crystal  symmetry  system  functional  remark  vacancy-induced Δμ_tot [Bohr magnetons]
Mn11Pd21 intermetallic  P4/mmm  neutral Vac_Mn  DFT-r2SCAN  -  5.77
magnesium hafnium nitride (Mg4HfN4)  P-1  neutral Vac_N  DFT-r2SCAN  unsure  0.00
MgIr2O6  P42/mnm  neutral O vacancy  DFT-r2SCAN  -  0.01
kesterite-type copper zinc silicon selenide  -  neutral Vac_Se  r2SCAN+rVV10  -  0.00
hafnium platinum nitride (Hf3PtN)  Cmcm  neutral Vac_N  DFT-r2SCAN  -  0.00
manganochromite (manganese chromite)  -  neutral Vac_Mn  r2SCAN+U  -  3
ZrSi2O6  C2/c  neutral Vac_Zr  DFT-r2SCAN  -  0.00
Ni2GaS3  Pnma  neutral S vacancy  DFT-r2SCAN  -  0.03